Computed values

SiH3SiH2 adsorbed on the Si-terminated (112) surface of tetragonal MoSi2 precovered with Si at 16.9 nm⁻², surface cell area 1.24 nm² | optB88-vdW//rev-vdW-DF2 (remark: the same calculation in rev-vdW-DF2 missed its lab check on clean surfaces; the surface itself rearranges; the layer rearranges into a lower form than its reference; the layer has a lower arrangement that the search missed) | energy of formation from SiH4(g) and H2(g) -0.99 eV | ΔE_ads relative to the clean surface (positive = weaker adsorption) -0.05 eV
CHC adsorbed on Ru(0001) precovered with 11.8 O per nm², 1.02 nm² cell | optB88-vdW//rev-vdW-DF2 (remark: the same calculation in rev-vdW-DF2 missed its lab check on clean surfaces) | energy of formation from CH4(g) and H2(g) 3.72 eV | ΔE_ads relative to the clean surface (positive = weaker adsorption) 1.76 eV
F on O's site in amorphous In-Ga-Zn oxide (In:Ga:Zn = 5:1:3), at an O site originally bonded to Ga at 1.88 Å, In at 2.16 Å, In at 2.18 Å, In at 2.23 Å, Fermi level at the conduction band minimum, against ½F2 and ½O2 | HISS (remark: a learned potential made the glass; not checked against measurements; one site in one model; includes a lasting rearrangement of the glass) | E_form, charge state -1 0.49 eV
Mo(CO) adsorbed on the Mo/N-terminated (001) surface of β-Mo2N | rev-vdW-DF2 (remark: this method missed its lab check) | formation energy ΔE_f with respect to solid molybdenum and gaseous CH4, H2O and H2 2.70 eV
Cl interstitial in amorphous In-Zn-O (In:Zn = 1:5), site optimized at q = -1 to chloride, Cl bound to Zn neighbors at 2.35 Å, 2.52 Å and 2.61 Å, ε_F at the CBM, Cl chemical potential from ½Cl2 | DD-PBE0 (remark: a learned potential made the glass; not checked against measurements; one site in one model) | E_form, charge state -1 -0.88 eV
F on O's site in amorphous Ga2O3, at an O site originally bonded to Ga at 1.82 Å, Ga at 1.87 Å, Ga at 2.16 Å, Fermi level at the conduction band minimum, against ½F2 and ½O2 | HISS (remark: a learned potential made the glass; not checked against measurements; one site in one model) | E_form, charge state +1 0.27 eV | E_form, charge state -1 -0.25 eV
CHC(C)O/Ir(211) adsorption system | optB88-vdW//rev-vdW-DF2 (remark: the same calculation in rev-vdW-DF2 missed its lab check) | ΔE_form with CH4, H2O and H2 gases as the energy reference 3.17 eV
Me-amd adsorbed on Al/Ni-terminated NiAl(110) precovered with 12.8 Al per nm², 0.94 nm² cell, Me-amd: N,N'-dimethylacetamidinate | RPBE//rev-vdW-DF2 (remark: the same calculation in rev-vdW-DF2 missed its lab check on clean surfaces) | ΔE_form with CH4, NH3 and H2 gases as the energy reference 5.05 eV | ΔE_ads relative to the clean surface (positive = weaker adsorption) -0.01 eV